Calculated properties

AM05 gives Pt4Ni6LiAu in #139 (remark: doubtful: it includes the strain energy of another functional's geometry) an enthalpy of formation of -0.08 eV per atom.

HSE06 predicts that CdAlSbSe in #160 has a calculated band-gap energy of 1.23 eV.

HSE06 predicts that GaMoO4F in #129 has an enthalpy of formation of -2.07 eV per atom.

PET-OMat-S (machine-learned potential) gives CaAgSb in #216 a bulk modulus K of 49 GPa.

rev-vdW-DF2 gives NiAlGe in F-43m (+0.8% uniaxial strain along [110]) a density of states N(E) averaged over approximately E_F ± 0.2 eV of 0.357 states/eV per atom, an average electron speed at the Fermi level of 8.663 10⁵ m/s, an E_strain of 0.396 meV per atom and a uniaxial normal stress (compression negative) of 1.057 GPa.

PBEsol gives SrCd2F6 in P-31m a low-frequency dielectric constant of 7.7.

r2SCAN+D4 gives CsNaPH in #156 (pressure: 1 GPa) a cell volume per atom of 25.7 Å^3/atom.

r²SCAN predicts that Si4GeC3 in #215 (ε_biax = +1.6% in the (001) plane) has a mass per unit volume of 3.551 g/cm³, a nearest-neighbor distance averaged over all atoms of 2.007 angstrom, a minimum first-shell distance around C of 1.976 angstrom, a longest C–neighbour distance in the first coordination sphere of 1.983 angstrom and a lattice strain Δd/d_0 of the (001) planes of -1.105 %.

PBEsol gives Pt3Pd5 in #166 (lattice parameters set to Pt3Ag5 values) an electron-phonon resistivity at 300 K of 14.6 μΩ·cm.

mBJ predicts that GaAl4As5 in #119 (remark: doubtful) has an electron effective mass of 0.38 m_e.

Stillinger-Weber (force field) predicts that Hg2Zn2Se3Te in #115 has a cell volume per atom of 26.5 Å^3/atom.

PET-MAD-S 1.6 (machine-learned potential) predicts that LiSr2CuAs2 in #187 has a cell volume per atom of 22.9 Å^3/atom.

PET-MAD-S 1.6+D3(BJ) (machine-learned potential) predicts that Mg2In2Se5 in #164 has an enthalpy of formation of -1.05 eV per atom.

vdW-DF3-opt1 gives HfZrRu2Sb2 in #115 (uniaxial [110] strain of -1.2%) a density of states N(E) averaged over approximately E_F ± 0.2 eV of 1.308 states/eV per atom, an E_strain of 1.473 meV per atom and a uniaxial normal stress (compression negative) of -1.865 GPa.

LDA gives MnAl (manganese aluminum) in #221 a net magnetic moment μ of 0.88 Bohr magnetons per atom.

MACE-MPA-0 (machine-learned potential) gives Zr3SiSe in Cmcm (+0.8% biaxial strain in the (001) plane) a lowest zone-center optical phonon frequency (negative if imaginary) of 61.09 1/cm.